DFT results

Task: estimate the DFT (r2SCAN) result for an isolated sheet of Mo₄TeS₃Se₄ (remark: doubtful).
Answer: hole eff. mass (directional harmonic avg.) 0.610 m_0

Q: What does DFT-LDA give for an isolated sheet of hexagonal gallium(II) sulfide (1 layer) (remark: doubtful)?
A: The hole eff. mass (directional harmonic avg.) is 4.683 m_0.

Task: estimate the DFT (r2SCAN) result for Li4SO3 (P3m1) (remark: doubtful: the gap is so narrow that the bands may be inverted).
Answer: hole eff. mass (directional harmonic avg.) 0.715 m_0

Task: estimate the PBE+rVV10L result for Zr₂TiSnN₄Cl₄ (Fmm2, orthorhombic) (remark: doubtful).
Answer: hole eff. mass (directional harmonic avg.) 0.602 m_0

Q: What does PBEsol+D3(BJ) give for HgZn₄S₅ (R3m, rhombohedral)?
A: The hole eff. mass (directional harmonic avg.) is 0.468 m_0.

Q: What does GLLB-SC give for MoSeTe (Pmma, orthorhombic)?
A: The hole eff. mass (directional harmonic avg.) is 1.622 m_0.

Q: What does LAK give for SiSe2 (Fdd2)?
A: The hole eff. mass (directional harmonic avg.) is 2.071 m_0.

Task: estimate the DFT (PBEsol) result for Ga₃Bi₃Al₂O₁₂ (R3, rhombohedral).
Answer: hole eff. mass (directional harmonic avg.) 2.950 m_0

Q: What does GLLB-SC give for an isolated sheet of alpha-germanium monosulfide (2 layers) (remark: doubtful)?
A: The hole eff. mass (directional harmonic avg.) is 1.627 m_0.

Q: What does DFT-LDA give for Ca4SiI4 (P-43m)?
A: The hole eff. mass (directional harmonic avg.) is 0.510 m_0 and the ω_max(Γ) of the simulation cell is 236.6 cm^-1.

Task: estimate the DFT (PBEsol) result for Zr₂IrAuSn₂ (R3m, rhombohedral) (remark: doubtful).
Answer: hole eff. mass (directional harmonic avg.) 0.513 m_0

Task: estimate the DFT (PBEsol) result for Sc₅InN₆ (C2/m, monoclinic).
Answer: hole eff. mass (directional harmonic avg.) 0.354 m_0, Hill-averaged shear modulus G_H 146.1 GPa, VRH Young's modulus 354.7 GPa, Voigt-Reuss-Hill Poisson ratio ν_VRH 0.214 and v_L (polycrystal) 8.848 km s⁻¹

Q: What does DFT (PBE) give for FeTeS (Pmn2₁, orthorhombic)?
A: The hole eff. mass (directional harmonic avg.) is 0.637 m_0.

Q: What does PBEsol+D3(BJ) give for 2H-tin disulfide (P3̄m1, trigonal)?
A: The hole eff. mass (directional harmonic avg.) is 0.593 m_0.

Q: What does DFT (PBEsol) give for Sr2HfSnO6 (I4/m) (remark: doubtful)?
A: The hole eff. mass (directional harmonic avg.) is 2.012 m_0.

Q: What does DFT (PBEsol) give for HfZrSi₂C₄ (Cm, monoclinic)?
A: The hole eff. mass (directional harmonic avg.) is 2.039 m_0 and the E_mix (ref. HfSiC₂ and ZrSiC₂, both Cm) is -1.342 meV per atom.

Task: estimate the DFT (PBEsol) result for ZnCd₄S₄Se (Cm, monoclinic).
Answer: hole eff. mass (directional harmonic avg.) 0.283 m_0 and E_mix (ref. Cd₅S₄Se and Zn₅S₄Se, both Imm2) 9.459 meV per atom

Task: estimate the r2SCAN+D3(BJ) result for an isolated sheet of Sn₄Se₅S₃ (Cm, monoclinic) (2 layers).
Answer: hole eff. mass (directional harmonic avg.) 0.419 m_0

Task: estimate the LDA (VWN) result for Sc₂Ge₂SeS₄ (P3m1, trigonal).
Answer: hole eff. mass (directional harmonic avg.) 0.727 m_0

Q: What does DFT (PBEsol) give for CdZn₃O₄ (Pm, monoclinic) (remark: doubtful: the gap is so narrow that the bands may be inverted)?
A: The hole eff. mass (directional harmonic avg.) is 0.201 m_0.

Q: What does rev-vdW-DF2 give for a sheet of MoO2Br2 (Cc) (2 layers) (remark: doubtful)?
A: The hole eff. mass (directional harmonic avg.) is 1.176 m_0.

Q: What does DFT (PBE) give for MgZn₄CdO₆ (C2, monoclinic)?
A: The hole eff. mass (directional harmonic avg.) is 0.421 m_0 and the E_mix (ref. MgZn₅O₆ and MgCd₅O₆, both C2) is 11.28 meV per atom.

Q: What does PBE+D3 give for an isolated sheet of 2H ε-gallium selenide (2 layers)?
A: The hole eff. mass (directional harmonic avg.) is 2.004 m_0.

Q: What does rSCAN give for Ca₃ZnF₈ (Pm3̄m, cubic)?
A: The hole eff. mass (directional harmonic avg.) is 3.002 m_0.

Task: estimate the PBE+D3 result for Cs2PbCl6 (I4/mmm) (remark: doubtful).
Answer: hole eff. mass (directional harmonic avg.) 1.707 m_0

Task: estimate the r2SCAN+D3(BJ) result for an isolated sheet of Janus SnSSe (P3m1, trigonal) (5 layers).
Answer: hole eff. mass (directional harmonic avg.) 0.428 m_0

Task: estimate the PBE+D3(BJ) result for an isolated sheet of WMoS₂Se₂ (Pm, monoclinic) (1 layer).
Answer: hole eff. mass (directional harmonic avg.) 0.568 m_0

Task: estimate the DFT (r2SCAN) result for Sn2Si3Ge (Cm).
Answer: hole eff. mass (directional harmonic avg.) 0.123 m_0 and E_mix (ref. SnSi₂ and SnGe₂, both C2/m) 5.296 meV per atom

Q: What does DFT (r2SCAN) give for CsK3Cl4 (Im-3m)?
A: The hole eff. mass (directional harmonic avg.) is 1.657 m_0 and the E_mix (ref. CsCl and KCl, both Pm3̄m) is 34.72 meV per atom.

Task: estimate the r2SCAN+D3(BJ) result for GeSSe (P3m1, trigonal) (remark: doubtful).
Answer: hole eff. mass (directional harmonic avg.) 0.530 m_0

Task: estimate the PBE+D3(BJ) result for AlInGaSe₂S (Cm, monoclinic).
Answer: hole eff. mass (directional harmonic avg.) 0.352 m_0 and E_mix (ref. In₂GaSe₂S and Al₂GaSe₂S, both Cm) -19.02 meV per atom

Q: What does DFT (r2SCAN) give for Y₂Lu₂S₃O₃ (C2, monoclinic) (remark: doubtful)?
A: The hole eff. mass (directional harmonic avg.) is 1.111 m_0.